1. hydrolytic cleavage of the silicon–oxygen bond of the SiO2 model compound SiF3-OSi(OH)F2 facilitated by aqueous H3PO4, 3 additional H2O treated explicitly, etchant at 1 mol dm⁻³, associative route as a second alternative to the lowest found: LC-ωPBE-D3(BJ)/SMD//B3LYP-D4 (remark: this method missed its lab check; rough, as a constrained structure stands in for a saddle) Gibbs free energy barrier at 25 °C (largest rise from the reactants or any preceding minimum) 51.0 kJ mol⁻¹
2. fluorinated monoclinic HfO2(-111) at a coverage of 18.3 F nm⁻², one impact of a neutral 25 eV F atom, polar angle 0°, aim 0.1 Å from highest Hf, trajectory clearing F at 1.8 Å above the top by 0.54 Å and Hf at the top by 0.10 Å, T_slab = 0 K: r2SCAN molecular dynamics (remark: not checked against measurements; one trajectory, not a mean) kinetic energy of the F ejected from the front 5.57 eV, exit angle of the F ejected from the front (from the normal) 35 degrees
3. gaseous Ta(OH)3, name: trihydroxotantalum: binary-encounter-Bethe (BEB) theory on G0W0 levels//ωB97X-D3(BJ) (remark: not checked against measurements) Maxwellian electron-impact ionization rate coefficient at Te = 2 eV 2.2e-15 m³/s, Maxwellian electron-impact ionization rate coefficient at Te = 3 eV 8.5e-15 m³/s, Maxwellian electron-impact ionization rate coefficient at Te = 5 eV 3.1e-14 m³/s, Maxwellian electron-impact ionization rate coefficient at Te = 10 eV 1.1e-13 m³/s
4. cubic Y2O3, complex formed by a Zr atom occupying an Y lattice site and a Zr atom occupying an Y lattice site, charge -1, spin 1/2, on the Y site with 6 O at a mean 2.28 Å and the Y site with 6 O at a mean 2.28 Å, about C1 symmetry, nucleus: O with 4 Y at 2.23 to 2.31 Å, 4.07 Å from the atom with the most spin: r2SCAN on HSE06 geometries eQV_zz/h at the ¹⁷O nucleus -0.90 MHz, integrated spin magnetization in the atom's Voronoi volume 0.039 electrons
5. a single Os adatom on bare θ-TaN(0001), ending in Ta: rev-vdW-DF2 shortest interatomic distance to Ta at the top of the lowest hopping barrier 2.41 Å, adatom height at the transition state of the easiest hop, relative to the clean surface's outermost atom 1.84 Å, Bader partial charge at the lowest-barrier hop's transition state -1.04 e, magnitude of the adatom's Hirshfeld magnetic moment (spin only) at the easiest hop's transition state 0.00 μB
6. the reaction AlH(dmap)* → Al(dmap)* + H* on Al/Cu-terminated η2-CuAl(001) (axes b < c < a), dmap: 1-dimethylamino-2-propoxide: rev-vdW-DF2 TS Al···H distance (bond cleavage) 2.62 Å, absolute value of the transition-state imaginary frequency, frozen slab 378 1/cm, zero-point energy correction to the forward activation energy -0.06 eV
7. rearranged OH-bearing amorphous Al2O3 surface at an adsorbed HF coverage of 3.6 nm⁻², surface area of 1.11 nm² per cell: r2SCAN+rVV10 (remark: a rebuilt layer, which a real surface needn't reach; from a provisional projection; one patch of a glass that a learned potential made) initial mean ICOHP of intact Al–O backbonds, surface Al later bonded to 2 added F -6.08 eV, mean ICOHP of remaining aluminum–oxygen back bonds after the modification at surface Al attached to 2 added F -5.74 eV
8. CoCl2(10-14) slab with one more CoCl2 unit, reaction Co* + Cl* + HI(g) → CoI* + HCl(g) at the added Co atom (originally bonded to 4 Cl), surface area of 1.49 nm² per cell: rev-vdW-DF2//r2SCAN+rVV10 (remark: not checked against measurements; its electronic state is in doubt) reaction energy ΔE for taking up the ligand -0.41 eV
9. Ga7AlAs8 (space group F-43m, cubic), Rh atom occupying an Al lattice site, ordered alloy: DD-RSH-CAM (remark: a lower state may be missing; a charge may not be stable; unreliable, as a larger cell changes the relaxation energy greatly) reorganization energy for electron capture by the q = +1 defect 0.19 eV, average vibrational quantum for electron capture by a centre of charge +1 19 meV
10. perovskite BaZrO3 with 1 Mg for Zr and 1 W for Zr in 8 formula units, lowest arrangement found, stress-free, space group C2/m: HSE06 on r2SCAN+rVV10 geometries (remark: not checked against measurements; its symmetry isn't settled) calculated bandgap 3.3 eV
11. AlI2* + NiCl2* -> AlClI2* + NiCl* on Al-terminated NiAl (100): harmonic transition-state theory on rev-vdW-DF2 (remark: this method missed its lab check on barriers; an adsorbate has partly split) log10 of the site-normalized forward rate constant in s⁻¹ at unit coverages, 200 °C 8.1, log10 of the site-normalized forward rate constant in s⁻¹ at unit coverages, 300 °C 8.9, log10 of the site-normalized forward rate constant in s⁻¹ at unit coverages, 400 °C 9.4
12. CdTe (space group F-43m, cubic), Al on Cd's site at the Cd core of the Frank partial of interstitial type, b = 1/3⟨111⟩, ξ = ⟨110⟩, SF plane (111), best core geometry from the search, supercell length 18.5 Å per defect along the line: DFT-r2SCAN (remark: this method missed its lab check in Si; includes the potential of a charged line, which depends on the cell) defect–dislocation binding energy at EF = EV + 0.67 eV, positive for attraction 0.54 eV, defect–dislocation binding energy at EF = EV + 1.15 eV, positive for attraction 0.54 eV
13. gaseous RhCp(C2Me2)(CO), name: (2-butyne)(carbonyl)(cyclopentadienyl)rhodium: G0W0@ωB97X-D3(BJ)//ωB97X-D3(BJ) (remark: not checked against measurements) binding energy of the occupied level numbered 19 from the HOMO, degenerate sets counted once 18.0 eV, binding energy of the occupied level numbered 20 from the HOMO, degenerate sets counted once 18.2 eV, binding energy of the occupied level numbered 21 from the HOMO, degenerate sets counted once 21.8 eV, binding energy of the occupied level numbered 22 from the HOMO, degenerate sets counted once 22.5 eV, binding energy of the occupied level numbered 23 from the HOMO, degenerate sets counted once 23.6 eV, binding energy of the occupied level numbered 24 from the HOMO, degenerate sets counted once 24.8 eV
14. Hf0.5Zr0.5O2 (polar orthorhombic, No. 29) doped with Mg and W on 6.25% and 6.25% of the cation sites respectively, fully relaxed Hf14Zr14Mg2W2O64 supercell, one special quasi-random structure: DFT-PBEsol (remark: not checked against measurements) mean electronic dielectric constant 5.40
15. underdense amorphous InGaZnO4 of density 4.75 g/cm³, O atom (neighbours Ga at 1.88 Å (which has 4 O), In at 2.07 Å (5 O), In at 2.12 Å (5 O); 2.76 Å from the defect) at an O vacancy with one H 4.1 Å away (charge +1; as H on metal; the missing O was bonded to 2 Ga and 1 Zn; the metals nearest to the vacant site are Zn at 2.0 Å, Ga at 2.5 Å, Ga at 3.3 Å, In at 3.6 Å and In at 3.7 Å): HSE06 on r2SCAN geometries (remark: such values missed their lab check; a learned potential made the glass; includes a lasting rearrangement of the glass) oxygen-17 quadrupolar coupling C_Q 5.70 MHz, EFG asymmetry parameter η 0.44
16. Mg at the Σ5 (310)[001] symmetric tilt grain boundary in fcc Rh, substituting for Rh, 1.09 solute atoms per nm²: LAK + Landauer transport (remark: the same calculation in r2SCAN missed its lab check on pure metals' clean boundaries; may not be converged) additional specific resistance due to the solute -0.008 fΩ m², area-normalized resistance 0.494 fΩ m², mean electron reflection probability 54.1 %, Landauer conductance per unit cross-sectional area 1.094 ×10¹⁵ S/m²
17. the reaction SiH4* + F* → SiH3* + HF* on Si-terminated tetragonal WSi2(112) precovered with 16.9 F per nm², 1.24 nm² cell: harmonic transition-state theory on r2SCAN+rVV10//rev-vdW-DF2 (remark: the same calculation in rev-vdW-DF2 missed its lab check on clean surfaces' barriers; the surface itself rearranges; the layer rearranges into a higher form than its reference, and a lower one may exist; the layer has a lower arrangement that the search missed; may include a further rebuilding of the surface) 300 °C reverse rate constant per site at unit coverages, log10(k/s⁻¹) 1.2
18. amorphous multicomponent oxide with In, Ga and Zn cations in a mole ratio of 1:3:6, Zn atom (neighbours O at 1.91, 1.95 and 2.08 Å; H at 1.71 Å; nearest metal Zn at 2.58 Å; 1.71 Å from the defect) at an O vacancy holding two H (charge 0; as two H on metals; the missing O was bonded to 4 Zn; nearest metals Zn at 1.8 Å, Zn at 2.1 Å, Zn at 2.4 Å, Zn at 2.8 Å and Ga at 3.4 Å): LAK ΔSCF on r2SCAN geometries (remark: not checked against measurements; a learned potential made the glass) Zn 2p core-level shift (CLS) from the mean Zn binding energy in the pristine film 0.12 eV
19. Ge(100)-(2×1), with one Cl on each dimer atom, O atom (in O4Ru; bonded to Ru, and to 2 Ge of the surface) of reacted RuO4 (inserted into a surface bond), coverage 0.78 per nm²: r2SCAN+rVV10 (remark: other products may be lower) O-Ru bond distance 2.10 Å, smallest r(O–Ge) to a substrate atom 1.84 Å, maximum bond length r_max(O–Ge_surf) 1.86 Å, vertical offset Δz from the highest non-H atom of the pre-adsorption surface -2.0 Å
20. Pt(111)/wz-AlN(0001)/Pt(111) heterostructure under short-circuit conditions, 8 cation planes thick, fcc Pt strained to fit the film, abrupt single-domain model, with 1/3 N added for each outermost cation at its top interface, polarized away from the top interface, at the interface that the polarization points away from: r2SCAN+rVV10 (remark: not checked against measurements; an electrode reconstructed) areal density of N-N bonds 4.0 per nm², shortest length of N-N bonds 1.41 Å, mean length of N-N bonds 1.41 Å
21. gas-phase abstraction Rh(MeCp)(chd) + OH → Rh(cyclo[C(CH2)CHCHCHCH])(chd) + H2O, chd: 1,3-cyclohexadiene: PW6B95-D3(BJ) on a saddle from the learned potential OrbMol-v2 (remark: not checked against measurements; DFT didn't confirm this saddle) TS electronic energy relative to isolated reactants (doublet surface) -10.4 kJ mol⁻¹
22. amorphous multicomponent oxide with In, Ga and Zn cations in a mole ratio of 1:2:1, O atom (bonded to 3 Ga; 2.58 Å from the defect) at an O vacancy with two H 2.2 and 4.7 Å away (charge +2; as one H on metal and a hydroxyl; the missing O was bonded to 2 In, 1 Ga and 1 Zn; the metals nearest to the vacant site are Zn at 2.0 Å, Ga at 2.1 Å, In at 2.5 Å, In at 2.9 Å and Ga at 3.2 Å): DFT-r2SCAN (remark: not checked against measurements; a learned potential made the glass; without the cell's charged background, about 0.2 eV higher per unit of positive charge; with the core hole its sign may differ) initial-state oxygen 1s core-electron binding energy minus its mean value in the film without defects 0.22 eV, initial-state O 1s core-level shift (CLS) from the same atom's binding energy in the pristine structure 0.14 eV
23. gaseous GaMe2(nPr), name: dimethyl(propyl)gallium: binary-encounter-Bethe (BEB) theory on G0W0 levels//ωB97X-D3(BJ) (remark: not checked against measurements) σ_ion (total, electron impact, 70 eV) 18.9 Å², σ_ion (total, electron impact, 100 eV) 18.3 Å², σ_ion (total, electron impact, 200 eV) 14.6 Å², σ_ion (total, electron impact, 500 eV) 8.72 Å², σ_ion (total, electron impact, 1000 eV) 5.38 Å²
24. monoclinic ZrO2 (space group P21/c), Co migration by the interstitial mechanism, path: the lowest for long-range travel within one plane, charge +3: DFT-HSE06 (remark: a change of spin could lower the barrier; a rival form or path lies close; the supercell may bias an open shell's anisotropy; not checked against measurements) slope of migration energy vs. tensile biaxial strain in the (001) plane 1 meV/%, slope of the hopping barrier versus tensile strain for uniaxial loading along [100] -54 meV/%
25. the reaction SiFCH3* → SiCH3* + F* on Si/Ti-terminated Ti5Si3(0001): optB88-vdW//rev-vdW-DF2 (remark: the same calculation in rev-vdW-DF2 missed its lab check; the program warned about an electronic state; the barrier may be too low, as DFT didn't follow the whole path) reaction barrier measured from the adsorbed reactant 0.13 eV
26. wurtzite AlN, complex formed by interstitial N and a Sc atom occupying an Al lattice site, charge 0, spin 1/2, about Cs symmetry, nucleus: N with 4 Al at 1.87 to 1.90 Å, 2.74 Å from the atom with the most spin, mean of 2 alike: r2SCAN on HSE06 geometries (remark: the sign means little, as η is near 1) ¹⁴N nuclear quadrupole coupling constant 0.29 MHz
27. amorphous gallium zinc oxide with an atomic Ga:Zn ratio of 5:1, Ga atom (bonded to 4 O at 1.82 to 1.90 Å) (the higher in coupling of 2 such), non-defective cell, melt-quench realization 5: DFT-r2SCAN (remark: such values missed their lab check; a learned potential made the glass) ⁷¹Ga quadrupole coupling constant (C_Q) 18.1 MHz, EFG asymmetry parameter η 0.85
28. bond-breaking step that turns adsorbed CH2C(O)CHCC into adsorbed CHC(O)CHCC plus hydrogen adatom on Al/Ru-terminated RuAl(110): rev-vdW-DF2 TS C···H distance (bond cleavage) 1.52 Å, absolute value of the transition-state imaginary frequency, frozen slab 896 1/cm, net Bader charge of the adsorbate at the transition state -2.27 e, zero-point energy correction to the forward activation energy -0.16 eV
29. 4H-SiC (space group P63mc, hexagonal), complex formed by interstitial O and a Si-on-C antisite defect, at a hexagonal (h) C lattice site, total spin moment 1 μB in the -1 charge state and 0 μB in the -2 charge state: DFT-HSE06 (remark: one charge is never the lowest (negative U); such values missed their lab check) structural relaxation energy of the q = -1 state from the atomic positions of the q = -2 state 0.75 eV, Huang–Rhys factor in charge state -1, starting from the geometry of charge state -2 16, effective phonon energy ħΩ in charge state -1, along the -1/-2 configuration coordinate 44 meV, structural relaxation energy of the q = -2 state from the atomic positions of the q = -1 state 0.74 eV, Huang–Rhys factor in charge state -2, starting from the geometry of charge state -1 15, effective phonon energy ħΩ in charge state -2, along the -1/-2 configuration coordinate 44 meV
30. β-Si3N4(0001) with 6.0 NH2 and 6.0 NH per nm², reaction N-H* + GeF4 → N-GeF3* + HF (first ligand exchange), 1.50 nm² cell: r2SCAN+rVV10 length of the newly formed Ge–N bond in the product 1.76 Å
31. clean MgO(100), C atom (bonded to 3 H and N; one of 4 alike) of intact adsorbed SiMe2(NMe2)2, surface coverage 0.71 nm⁻²: r2SCAN ΔSCF on r2SCAN+rVV10 geometries (remark: its lab check passed, but had no case like this) C 1s BE (vs. E_vac of the adsorbate-free surface, one-point calibration to experiment) 290.67 eV
32. Si(110) surface with each topmost Si atom bonded to one H atom, etch step (*Si)(*SiH)2SiH + H2O2(g) → (*SiH)2SiH(OH) + *Si(OH) (H2O2 breaking the Si-Si back bond), simulation cell of 1.25 nm²: RPBE//r2SCAN+rVV10 (remark: not checked against measurements) E(product) − E(separated reactants) -3.53 eV